crystal & symmetry & system & theory & remark & formation energy [eV/atom] & measured \\
\hline
In4GaAlN6 & P3m1 & - & DFT-LDA & - & -0.47 & - \\
In4Se3S & P3m1 & - & PBE+D3(BJ) & - & -0.51 & - \\
Sn4HfGe3N8 & Pm & - & optB88-vdW & - & -0.24 & - \\
NaLi5Cl4Br2 & C2/m & - & WC & doubtful: it includes the strain energy of another functional's geometry & -1.79 & - \\
calcium zirconium sulfide & R32 & - & GGA-PBE & - & -1.71 & - \\
Ge2SSe & Pmc21 & - & DFT-LDA & doubtful: it includes the strain energy of another functional's geometry & -0.28 & - \\
RhCo & P-6m2 & - & DFT-LDA & doubtful: it includes the strain energy of another functional's geometry & 0.15 & - \\
silver perrhenate & I41/a & - & DFT-LDA & doubtful: it includes the strain energy of another functional's geometry & -1.51 & formation enthalpy -176 kcal/mol, or -1.27 eV/atom (298 K) \\
1T-cobalt ditelluride & - & - & rev-vdW-DF2 & - & -0.22 & CoTe2 (Pnnm): formation enthalpy -19.5 kcal/mol (measured at 603-723 K, corrected to 298 K with estimated heat capacity change, emf cell) \\
Sn2GeSi7 & Cm & - & PET-OMAD-S (machine-learned potential) & - & 0.08 & - \\
Mg3CdZn4O8 & P3m1 & - & GGA-PBEsol & - & -1.88 & - \\
HfZr3Ga2 & Fmm2 & - & DFT-LDA & doubtful: it includes the strain energy of another functional's geometry & -0.48 & - \\
Ta3NbC2N2 & I4/mmm & - & r²SCAN & - & -0.88 & - \\
PtCuAl2 & P21 & - & PET-MAD-S 1.6 (machine-learned potential) & - & -0.70 & - \\
ScLuO3 & C2/m & - & GGA-PBE & - & -3.51 & - \\
GeCSi6 & Cm & - & GGA-PBEsol & doubtful: it includes the strain energy of another functional's geometry & 0.17 & - \\
ThFe2CSi & Cmcm & - & GGA-PBEsol & - & -0.58 & - \\
CoCu4 & C2/m & - & GGA-PBEsol & - & 0.10 & - \\
2H-silicon carbide & P63mc & - & PET-OMAD-S (machine-learned potential) & - & -0.27 & SiC (phase not stated): formation enthalpy -65.3 kJ/mol (298 K, marked uncertain) \\
SrPbLa4O8 & Amm2 & - & r²SCAN & - & -3.12 & - \\
Ge2BiSb3Te8 & Cm & two-dimensional crystal, 1 layer & optB88-vdW & doubtful: it includes the strain energy of another functional's geometry & -0.07 & - \\
RbTlCl3 & Fm-3m & - & PET-OMat-S (machine-learned potential) & - & -1.44 & - \\
Nb2Se8I & I422 & - & GGA-PBEsol & - & -0.61 & - \\
InSc2AlO6 & R3 & - & GGA-PBEsol & - & -2.98 & - \\
Al2CS & R3m & - & GGA-PBEsol & - & 0.05 & - \\
PdPb2 & I4/mcm & - & DFT-LDA & doubtful: it includes the strain energy of another functional's geometry & -0.18 & - \\
SnSi5C3Ge3 & Cm & - & r²SCAN & - & 0.32 & - \\
Cd3Zn5S8 & Pm & - & GGA-PBE & doubtful: it includes the strain energy of another functional's geometry & -0.71 & - \\
CdHg3Sb4S8Cl4 & Pm & - & GGA-PBE & - & -0.40 & - \\
Li3PS2Se2 & Fmm2 & - & GGA-PBE & - & -0.85 & - \\
Hg5Se2Te3 & R3m & - & r2SCAN+D3(BJ) & doubtful: it includes the strain energy of another functional's geometry & -0.17 & - \\
Ca2SeSO6 & Pmn21 & - & RPBE & doubtful: it includes the strain energy of another functional's geometry & -1.80 & - \\